## tetragonal ordered Ba0.8Ca0.2O [I4/m]
DFT-r2SCAN results
hole effective mass (harmonic mean over directions): 0.972 mₑ
isotropic shear modulus μ (Hill approximation): 39.76 GPa
VRH-averaged elastic modulus E: 101.9 GPa
elastic constant C11: 134.2 GPa
elastic constant C12: 53.11 GPa

## Ta2IrAl5 [C2/m]
HSE03 results
calculated electronic band gap: 0.0 eV